DFT results

With r2SCAN molecular dynamics, we obtain for the recoil ejection of F from the surface of bare MgO(100) modified by 2:1 F-for-O replacement (0.7/nm²) (kick along the outward normal to the F atom, which has 2 F-Mg bonds to the surface and is outermost, 1.41 nm² cell at 0 K, one trajectory after a recoil of 7.186 eV) a kinetic energy of the F along the normal (at 6.42 fs) of 6.46 eV, a kinetic energy of the F along the normal (at 13.35 fs) of 5.32 eV, a kinetic energy of the F along the normal (at 19.68 fs) of 4.52 eV, a kinetic energy of the F along the normal (at 27.95 fs) of 3.82 eV and a kinetic energy of the F along the normal (at 35.35 fs) of 3.41 eV.
With r2SCAN molecular dynamics, we obtain for the recoil ejection of F from the surface of initially bare cubic TaN(100), then modified (added F: 1.3 per nm²) (kick along the outward normal to the F atom, which has 1 F-Ta bond to the surface and is outermost, 0.77 nm² cell at 0 K, one trajectory after a recoil of 6.29 eV) (remark: the fragment may still share charge with the slab where its flight was stopped) a kinetic energy of the F along the normal (at 7 fs) of 5.01 eV, a kinetic energy of the F along the normal (at 15.13 fs) of 3.57 eV, a kinetic energy of the F along the normal (at 23.03 fs) of 2.72 eV, a kinetic energy of the F along the normal (at 33.92 fs) of 2.12 eV and a kinetic energy of the F along the normal (at 46.02 fs) of 1.79 eV.